DFT results

formula & space group & method & bulk modulus B0 [GPa] \\
\hline
Hf10PdPt & C2/m, no. 12 & PET-OMAD-S (machine-learned potential) & 109 \\